Calculated properties

* wurtzite gallium nitride, beryllium incorporated on the gallium sublattice paired with iron incorporated on the gallium sublattice (Be_Ga–Fe_Ga), lowest formation energy configuration for each q: DD-r²SCAN (remark: its two charges lie on unlike sites or axes; not checked against measurements) transition level above valence band (0/-1) 0.86 eV, pressure coefficient of the transition level's height above the valence band (0/-1) -14 meV/GPa, pressure coefficient of the transition level's depth below the conduction band (0/-1) 52 meV/GPa
* HfO2 (space group Pca21), Fe on Hf's site: HSE06 (remark: this charge state isn't settled) distance from the Fe atom to its nearest neighbour, O (charge -2) 2.06 Å, displacement of the Fe atom from the lattice site (charge -2) 0.15 Å, distance from the Fe atom to its nearest neighbour, O (charge -4) 1.92 Å, displacement of the Fe atom from the lattice site (charge -4) 1.04 Å
* adsorbed Si₂H₆ → adsorbed SiH₃SiH₂ + adsorbed H on Ru(101̄5) bearing 2.4 Me-amd ligands per nm², 1.69 nm² cell, Me-amd: N,N'-dimethylacetamidinate: r²SCAN+rVV10//rev-vdW-DF2 (remark: the same calculation in rev-vdW-DF2 missed its lab check on clean surfaces' barriers; an adsorbate has partly split; an adsorbed state may be short-lived) reverse activation barrier from the separately adsorbed products 0.65 eV
* HCl on RuAl(100) with Al termination and an Cl precoverage of 5.6 per nm², surface cell area 1.07 nm²: rev-vdW-DF2 (remark: an adsorbed state may be short-lived; the search may have missed a lower arrangement of the layer) net Bader charge on the adsorbate -0.14 e, work function change on adsorption -0.25 eV, highest harmonic wavenumber of the adsorbate 1560 cm-1
* 1T-ZrS₂ monolayer, free-standing, with adjacent upper-face and lower-face S vacancies at minimum separation and one Cd atom: RPBE on r²SCAN+rVV10 geometries (remark: not checked against measurements; the empty opening is metastable) barrier to pass through the sheet from where it lands 1.86 eV
* bixbyite indium oxide (space group Ia3̄), germanium incorporated on the indium sublattice paired with zinc incorporated on the indium sublattice (Ge_In–Zn_In), charge +1, spin 1/2, on the In site with 6 O at a mean 2.18 Å and the In site with 6 O at a mean 2.19 Å, about C1 symmetry, nucleus: O with 1 Zn at 2.04 Å and 3 In at 2.24 to 2.27 Å, 2.61 Å from the atom with the most spin: HSE06 (remark: a lower, rearranged state exists) isotropic ¹⁷O hyperfine coupling a -36.5 MHz, axial ¹⁷O hyperfine coupling b (A∥ = a + 2b) -33.7 MHz, quadrupole coupling eQVzz/h of ¹⁷O -3.52 MHz, field-gradient asymmetry η 0.11, net spin on the atom (in its Voronoi cell) 0.204 electrons, net s spin on the atom (in its PAW sphere) 0.006 electrons
* α-cristobalite SiO₂(101) surface with 2.4 trimethylsiloxy and 2.4 OH groups per nm², band of the Si-C stretch of CH3 bonded to Si (one mode per cell) at the reacting site after the step O-H* + HfCl4 → O-HfCl3* + HCl, cell area 1.6 nm²: r²SCAN+rVV10 (remark: one of several forms of this termination; the product may have lower forms; less sure, as it couples to atoms that were held) share of the named motion in the band 78 %
* Eu-doped, O-deficient tetragonal Hf₀.₅Zr₀.₅O₂ (P42/nmc) with Eu on 12.5% of cation sites and compensating vacancies on 3.12% of O sites, unstressed, disorder represented by a single Hf₁₄Zr₁₄Eu₄O₆₂ quasirandom cell: r²SCAN+rVV10 (remark: the tetragonal cell is distorted, and is tetragonal only on average; nearer to cubic than to tetragonal) effective coordination number of O 3.5, mean bond length of O 2.168 Å
* gaseous In(allyl)Me, name: (allyl)(methyl)indium: binary-encounter-Bethe (BEB) theory on G0W0 levels//ωB97X-D3(BJ) (remark: not checked against measurements) total electron-impact ionization cross section at 50 eV 16.1 Å², total electron-impact ionization cross section at 70 eV 16.8 Å², total electron-impact ionization cross section at 100 eV 16.1 Å², total electron-impact ionization cross section at 200 eV 12.7 Å², total electron-impact ionization cross section at 500 eV 7.53 Å², total electron-impact ionization cross section at 1000 eV 4.60 Å²
* α-In₂Se₃-structured Al₂O₃ single layer, in a form that is polar, but stacked as AbBaC, on the polar form's lattice: r²SCAN+rVV10 (remark: not checked against measurements) energy relative to the polar form 6.37 meV per 5-atom cell
* beta-silicon nitride, rhenium incorporated on the silicon sublattice (Re_Si), charge 0, spin 1/2, about Cs symmetry, nucleus: Si with 4 N at 1.72 to 1.73 Å, 5.28 Å from the atom with the most spin, mean of 2 alike: DD-PBE0 on HSE06 geometries net spin on the atom (in its Voronoi cell) 0.001 electrons
* wurtzite aluminum nitride (space group P6₃mc), strontium incorporated on the aluminum sublattice (Sr_Al), charge +2, spin 3/2, about Cs symmetry, nucleus: Al with 4 N at 1.85 to 1.94 Å, 1.94 Å from the atom with the most spin, mean of 2 alike: PBEsol on HSE06 geometries (remark: the ground state is unsure; the isotropic part lacks core polarization) isotropic ²⁷Al hyperfine coupling a -4.90 MHz, axial ²⁷Al hyperfine coupling b (A∥ = a + 2b) 0.21 MHz
* 4H-silicon carbide (space group P6₃mc), boron incorporated on the silicon sublattice paired with magnesium incorporated on the silicon sublattice (B_Si–Mg_Si), 4H polytype, charge +1, spin 1, on the quasi-cubic site of Si and the quasi-cubic site of Si, about C1 symmetry, nucleus: Si with 4 C at 1.85 to 1.88 Å, 1.85 Å from the atom with the most spin: HSE06 net spin on the atom (in its Voronoi cell) -0.003 electrons, net s spin on the atom (in its PAW sphere) -0.003 electrons, net p spin on the atom (in its PAW sphere) -0.007 electrons, net d spin on the atom (in its PAW sphere) 0.008 electrons
* Al(C₂H₅)I₂* → Al(C₂H₅)I* + I* step on the (101) face of Al/Cu-terminated θ-CuAl₂: r²SCAN+rVV10//rev-vdW-DF2 (remark: this method puts whole depositions too far uphill) reaction energy (each species adsorbed separately) -0.12 eV
* Hf₀.₅Zr₀.₅O₂ (Pca2₁) doped with Ti at 12.5% of the cation sublattice, Hf₁₄Zr₁₄Ti₄O₆₄ SQS (one configuration), (001) film strained biaxially by 0%, collective polarization reversal, o-t-o path: r²SCAN+rVV10 (remark: the tetragonal structure is distorted) mean travel of the anions relative to the cations 0.558 Å, effective charge of an anion over its travel -1.96 e
* the reactant complex of the gas-phase protolysis Nb(CH3)3Cl2 + N2H4 → Nb(NH2NH)(CH3)3Cl + HCl, singlet: ωB97X-D3(BJ) H-Cl distance (bond that the reaction forms) 2.65 Å, H-Cl Mayer bond order (bond that the reaction forms) 0.02
* the gas-phase oxidative addition Mo(EtCp)2 + HI → MoH(EtCp)2I: PW6B95-D3(BJ)//ωB97X-D3(BJ) (remark: the same calculation in ωB97M-V missed its lab check on transition metals' reaction enthalpies) reaction enthalpy at 298 K -203.2 kJ/mol
* densified a-SiO₂ with one extra Co atom, q = 0 e, averaged over the simulation cells: r2SCAN (remark: the glass is a bond-switching model) Bader charge of Co (at the start of migration) 0.91 e, net spin moment (at the start of migration) 3 μB, distance from Co to its nearest atom (at the start of migration) 1.83 Å, strain energy of the glass (at the start of migration) 5.68 eV
* a free-standing (001) film of 2 cation layers cut from antipolar orthorhombic (Pbca) ZrO2, indexed on a 10.1 × 5.3 × 5.1 Å cell, bare: HSE06 on r²SCAN+rVV10 geometries (remark: not checked against measurements; the film left that phase as it relaxed, and what it became depends on the search) excess energy per surface area (mean of both faces, relative to the crystal) 1.020 J/m², energy relative to the bulk monoclinic (P21/c) phase 898.7 meV per cation
* monoanion [Zr(C₂H₄NO₂)₂(OH)₃]⁻ in water solution, pentagonal bipyramidal, singlet, ligand bound by 2 amine N and 2 carboxyl O; ligand, in any protonation state: glycinate: ωB97M-V/SMD//B3LYP-D4 with no outer waters HOMO energy -10.026 eV, LUMO energy (may be a diffuse state) 0.765 eV, continuum solvation energy -324.7 kJ/mol, dipole moment (about the center of mass) 6.12 D
* GaP (gallium phosphide), Tc replacing Ga, charge -1, spin 1/2, about C3v symmetry, nucleus: Tc with 4 P at 2.29 to 2.33 Å, part of the defect and with the most spin: HSE06 (remark: transition-metal guests' couplings missed their lab check; the orbital term is left out, and may be large) isotropic ⁹⁹Tc hyperfine coupling a -119 MHz, axial ⁹⁹Tc hyperfine coupling b (A∥ = a + 2b) 106 MHz
* aqueous-phase rupture of the Si–Ge linkage in SiH(OH)₂-GeH₃, a cluster mimicking SiGe, by OH⁻ in the presence of N(CH₃)₄⁺, 1 M pre-complexed etchant, +3 explicit H2O, associative route: ωB97M-V/SMD//B3LYP-D4 (remark: this method missed its lab check) electronic energy of the reactant complex relative to the separated reactants -90.2 kJ/mol, electronic energy of the first transition state relative to the separated reactants (Si-O forms and 2 H transfers) -35.0 kJ/mol, electronic energy of the first intermediate relative to the separated reactants (adduct) -77.1 kJ/mol, electronic energy of the second transition state relative to the separated reactants (Si-Ge breaks) -76.7 kJ/mol, electronic energy of the second intermediate relative to the separated reactants (with the bond broken and a new group on the center) -121.7 kJ/mol, electronic energy of the third transition state relative to the separated reactants (H transfer) -85.0 kJ/mol
* P-site-doped AlP (F-43m) with 3.8×10²⁰ Te atoms per cm³ (1.56% of that sublattice), periodic dopants in the neutral charge state, lattice vectors of the r2SCAN-relaxed undoped host, spin-orbit effects omitted: r2SCAN (remark: not checked against measurements) Fermi level above the conduction band edge (undoped host with as many electrons in rigid bands) 0.234 eV, density of states at the Fermi level (undoped host with as many electrons in rigid bands) 2.7e+21 per eV per cm³
* HCHO* dissociation to HCO* + H* over ε-TaN(101̄1) with N termination: rev-vdW-DF2 C-H distance in the transition state (breaking bond) 1.71 Å, magnitude of the transition state's imaginary frequency (rigid slab) 780 cm-1, net Bader charge on the adsorbate in the transition state -1.34 e, zero-point correction to the forward barrier -0.13 eV
* amorphous indium gallium zinc oxide (In:Ga:Zn = 5:1:3 in atomic ratio) with interstitial hydrogen, structure 5, 168 atoms per cell, E_F = E_C, μ = ½E(H₂): HISS (remark: a learned potential made the glass; not checked against measurements; includes a lasting rearrangement of the glass) formation energy at the most stable site (charge -1, as a hydroxyl beside two trapped electrons) 0.07 eV
* silicon (100) surface in the 2×1 reconstruction with one fluorine atom bonded to each dimer atom, C atom (in C4F5; bonded to 2 F and C; C-F 1.30 to 1.31 Å, C-C 1.34 Å) of reacted hexafluorobutadiene (split into C4F5 (on Si) and F (on Si)), surface coverage 0.85 nm⁻²: HSE06 ΔSCF on r²SCAN+rVV10 geometries (remark: not checked against measurements; other products may be lower; less sure, as electrons probably drifted into a level that the hole pulls down) core-level C 1s binding-energy shift (relative to C bonded to 2 F and C in gaseous C4F6) -0.84 eV
* aqueous-phase ligand substitution [VO(H₂O)₅]²⁺ + C₆H₄O₂²⁻ → [VO(C₆H₄O₂)(H₂O)₃] + 2 H₂O, ligand, in any protonation state: catecholate: LC-ωPBE-D3(BJ)/SMD//B3LYP-D4 with no outer waters (remark: the same calculation in ωB97M-V/SMD missed its lab check; the method's mean absolute error on like measurements is 10.4 log units) log10 of the binding constant at 25 °C 40.6
* Er-doped antipolar orthorhombic Pbca Hf₀.₅Zr₀.₅O₂ with 6.25% Er on the cation sites and 1.56% charge-compensating O vacancies on the O sites, epitaxially strained to the (111) plane of the polar phase at 0% biaxial strain, in its own lowest-energy orientation, single Hf₁₅Zr₁₅Er₂O₆₃ SQS: r²SCAN+rVV10 (remark: not checked against measurements) energy relative to the polar Pca21 film -13.1 meV per formula unit
* reaction Ni(PF3)* → Ni* + PF3* on Ni-terminated δ-Ni2Si(100) (axes b < a < c) precovered with 15.3 Si per nm², surface cell area 1.05 nm²: optB88-vdW//rev-vdW-DF2 (remark: the same calculation in rev-vdW-DF2 missed its lab check on clean surfaces' barriers; it binds differently on the clean surface; the clean surface's value is doubtful) energy of the transition state less that on the clean surface, both relative to the gas 0.47 eV
* fluorinated rutile SnO2(110), with 9.3 F per nm², reaction Sn(OCH3)2* + 2 F* → Sn vacancy + SnF2(OCH3)2(g) at a top Sn atom (originally bonded to 5 O and 1 F), 1.29 nm² cell: r²SCAN+rVV10 (remark: not checked against measurements; a state may be metastable; sensitive to the slab's thickness) desorption energy of the etch product 4.55 eV
* In-Ga-Zn oxide (amorphous, 2:1:1 metal atomic ratio), O atom (bonded to 1 In, 1 Ga and 1 Zn; 2.97 Å from the defect) at an O vacancy with one H 2.6 Å away (charge -1; as H on metal; the missing O was bonded to 2 In and 2 Zn; the metals nearest to the vacant site are Zn at 1.6 Å, In at 1.9 Å, In at 2.1 Å, Zn at 2.5 Å and Zn at 3.5 Å): HSE06 on r²SCAN geometries (remark: such values missed their lab check; a learned potential made the glass; metals trap two of the electrons, and in HSE06 such forms are almost never as stable as charge +1) quadrupole coupling C_Q of ¹⁷O 5.63 MHz
* P diffusion toward the bulk at the Si-terminated PtSi(011) surface, b < a < c setting, 1.3 P/nm², from the most stable surface site to the most stable site within 2.37 Å of the surface: BEEF-vdW on rescaled rev-vdW-DF2 geometries (remark: not checked against measurements; the saddle leads to a state with a displaced host atom) overall barrier (without zero-point energy) 2.73 eV